DFT results

formula & space group & method & electron effective mass [m_e] \\
\hline
TbGdCs2Te4 & P-3m1 & r2SCAN+rVV10 & 0.54 \\
Np2Rb3CsS6 & C2/m & r2SCAN+rVV10 & 43.00 \\
monoclinic cerium orthotantalate & P2_1/c & r2SCAN+U & 1.40 \\
C4H6FO6Tb & C2/m & r2SCAN+rVV10 & 1.70 \\
ZrBaSi2O7 & C2 & r²SCAN & 3.20 \\
C20H28Br2N8 & P-1 & r2SCAN+rVV10 & 3.30 \\
TlPdPaS3 & Cmcm & r2SCAN+rVV10 & 6.60 \\
Ca2MnPaO6 & P21/c & r2SCAN+U & 4.80 \\
C7H16N2O4 & P21 & r2SCAN+rVV10 & 5.30 \\
SnScCuSe2S & Cmcm & r²SCAN & 0.71 \\
CrInMgS4 & Imma & r²SCAN & 0.90 \\
Cr2Ni3O8 & C222_1 & r2SCAN+U & 2.60 \\
C13H11ClCuN3 & Cmc2_1 & r2SCAN+rVV10 & 9.20 \\
KRb3S2 & P-4m2 & r2SCAN+rVV10 & 0.37 \\
TiCoBi2O6 & R3 & r2SCAN+U & 1.50 \\
RbInP2S7 & C2 & r2SCAN+rVV10 & 1.90 \\
AgRb2F6 & C2/m & r²SCAN & 6.70 \\
C12H10N2 & Pc & r2SCAN+rVV10 & 1.40 \\
AgCuSbO4 & Imma & r²SCAN & 0.30 \\
CH10AlFN2O6P2 & Cmcm & r2SCAN+rVV10 & 0.58 \\
Cu3O5B & P2_1/c & r²SCAN & 7.10 \\
Ti4VP6O24 & R-3 & r2SCAN+U & 15.00 \\
C10H10O2S2 & P21 & r2SCAN+rVV10 & 6.10 \\
UGd2O6 & Immm & r²SCAN & 4.00 \\